Simulation summary

1. Ir2Cu3Al3 in P3m1: PBEsol heat of formation -0.34 eV atom⁻¹
2. Ti2Pd3Au4 in No. 12: PBEsol cell volume per atom 15.6 Å3/atom
3. CsPH in C2/m: SCAN hole eff. mass (directional harmonic avg.) 0.627 m_e
4. LuNi2 in Fd-3m, on the lattice of ScNi2: r2SCAN net spin moment 0.00 μB per atom
5. hcp Ar, 4 GPa: HSE06+D3 length of lattice vector a 3.378 angstrom, cell parameter along the c axis 5.515 angstrom, density ρ 2.435 g/cm3, average distance from each atom to its closest neighbor 3.377 angstrom, shortest bond length from Ar to its first coordination sphere 3.377 angstrom, longest Ar–neighbour distance in the first coordination sphere 3.378 angstrom; vs experimental value: Ar (fcc, Fm-3m) at ambient pressure: density 1.623 g/cm³ (at low temperature); Ar (hcp, P63/mmc) at ambient pressure: a = 3.76, c = 6.141 Å (below -189.40 C)
6. Cl in Pbca, at 2 GPa: r2SCAN+D3(BJ) hole eff. mass (directional harmonic avg.) 1.987 m_e
7. Mg4NiSTe4 in No. 82: r2SCAN net spin moment 0.20 μB per atom
8. MnTiF6 in No. 2, -3% (010) biaxial strain: PBEsol+DMFT largest lasting magnetic moment of any d shell in the paramagnetic regime 4.890 Bohr magnetons, largest instantaneous d-shell moment m_inst 4.901 Bohr magnetons